Calculated properties

When Mn2CoN [P-6m2] (on the lattice of Mn2IrN) is calculated with r2SCAN+rVV10, the magnetic moment per atom is 1.88 Bohr magnetons per atom.
When PuAl3 [Pm-3m, cubic] is calculated with TM, the magnetic moment per atom is 0.00 Bohr magnetons per atom.
When Fe4IrCoSi2 [P-4m2, tetragonal] is calculated with PBEsol, the magnetic moment per atom is 1.18 Bohr magnetons per atom.
We ran r²SCAN on CuAl2-type iron distannide (applied [100]–[001] shear of +3%) and found that its magnetic moment per atom is 0.60 Bohr magnetons per atom.
We ran HSE12 on Mn3Sn [Fm-3m, cubic] (remark: not the ground state) and found that its magnetic moment per atom is 3.03 Bohr magnetons per atom.
We ran r²SCAN on PdCo6Au2In3 [P3m1, trigonal] and found that its magnetic moment per atom is 0.92 Bohr magnetons per atom.
We ran r²SCAN on UCo3 [R-3m, rhombohedral] (+4.5% (0001) biaxial strain, out-of-plane dimension fixed) (remark: doubtful) and found that its magnetic moment per atom is 0.26 Bohr magnetons per atom.
We ran PBEsol on NbMn3Te4 [P-43m, cubic] and found that its magnetic moment per atom is 1.48 Bohr magnetons per atom.
When Co2Cu [P2/m, monoclinic] is calculated with r²SCAN, the magnetic moment per atom is 1.22 Bohr magnetons per atom.
We ran vdW-DF2 on LuMn2Si2 [I4/mmm, tetragonal] and found that its magnetic moment per atom is 0.73 Bohr magnetons per atom.
We ran HSE06 on H4FeO2Br2 [C2/m] and found that its magnetic moment per atom is 0.44 Bohr magnetons per atom.
We ran HSE06 on Mn7Ru [Im-3m] and found that its magnetic moment per atom is 3.73 Bohr magnetons per atom.
When Ba3IrO6 [C2/m, monoclinic] (ε_biax = +1.2% in the (010) plane) is calculated with mBEEF, the magnetic moment per atom is 0.30 Bohr magnetons per atom.
When TaMoFe4 [P-3m1] (+1.2% biaxial strain in the (0001) plane) is calculated with r²SCAN, the magnetic moment per atom is 1.40 Bohr magnetons per atom.
We ran OFR2 on Cu3Au-type Ni3In and found that its magnetic moment per atom is 0.19 Bohr magnetons per atom.
We ran WC on Ru2Ag2Co [R3m, rhombohedral] (parallel spins) and found that its magnetic moment per atom is 0.32 Bohr magnetons per atom.